Computed values

We ran r2SCAN-D4//ωB97X-D3(BJ) on gaseous BH(iPr)2 (name: diisopropylborane) and found that its AIE is 8.56 eV.